Compound, Theory, Remark, Result
reaction Hf(Cp)* + H* → Hf* + CpH* on Hf/N-terminated HfN(100), harmonic transition-state theory on rev-vdW-DF2, "this method missed its lab check on barriers; a lower minimum lies just before the saddle; only an estimate, as no saddle converged", "log10 of the forward rate constant in s⁻¹ at 200 °C, per site at unit coverages -10.4; log10 of the forward rate constant in s⁻¹ at 300 °C, per site at unit coverages -6.3; log10 of the forward rate constant in s⁻¹ at 400 °C, per site at unit coverages -3.5"
the reaction Ru(cyclo[CCHCHCHCH])* → Ru* + cyclo[CCHCHCHCH]* on Ru(0001), harmonic transition-state theory on rev-vdW-DF2, "this method missed its lab check on barriers; an adsorbate's ring lies on the surface, and has nearly left its metal", log10 of the rate constant of the forward reaction in s⁻¹ at 200 °C 4.9; log10 of the rate constant of the forward reaction in s⁻¹ at 300 °C 6.3; log10 of the rate constant of the forward reaction in s⁻¹ at 400 °C 7.4